C$_{8}$H$_{14}$CuN$_{4}$O$_{8}$ (P2$_{1}$/c)
functional: DFT-HSE06
calculated band-gap energy: 4.33 eV

NaCaRhCl$_{6}$ (P-31c)
functional: DFT-HSE06
calculated band-gap energy: 3.51 eV

Ce$_{2}$SI$_{2}$ (R-3m)
functional: DFT-HSE06
calculated band-gap energy: 0.00 eV

tetragonal Cs₂ThBr₅Cl (I4mm, #107)
functional: r²SCAN+rVV10
calculated band-gap energy: 4.49 eV

C2H3N3OS (P-1)
functional: DFT-HSE06
calculated band-gap energy: 4.45 eV

C$_{2}$H$_{8}$I$_{3}$NSn (Pna2$_{1}$)
functional: DFT-HSE06
calculated band-gap energy: 3.25 eV

Ra3AmTa2O9 (P-3m1)
functional: DFT-HSE06
calculated band-gap energy: 0.51 eV

C$_{19}$H$_{38}$O$_{7}$ (P1)
functional: r²SCAN+rVV10
calculated band-gap energy: 5.10 eV

C$_{10}$H$_{16}$Br$_{4}$Se (C2/c)
functional: DFT-HSE06
calculated band-gap energy: 3.83 eV

monoclinic KTi₂Cl₆ (C2/m, #12)
functional: DFT-HSE06
calculated band-gap energy: 0.98 eV

C$_{10}$H$_{9}$AgF$_{3}$N$_{3}$O$_{3}$S (P-1)
functional: DFT-HSE06
calculated band-gap energy: 4.78 eV

Ca3Ni6PtC2 (R-3m)
functional: DFT-HSE06
calculated band-gap energy: 0.00 eV

C$_{18}$H$_{22}$CuN$_{4}$O$_{8}$ (P-1)
functional: DFT-HSE06
calculated band-gap energy: 3.70 eV

PaPu$_{4}$O$_{10}$ (I4/m)
functional: DFT-HSE06
calculated band-gap energy: 0.12 eV

Y7AgS5 (Cmcm)
functional: DFT-HSE06
calculated band-gap energy: 0.00 eV

Tl$_{5}$V$_{3}$Cl$_{12}$ (P-62m)
functional: DFT-HSE06
calculated band-gap energy: 0.00 eV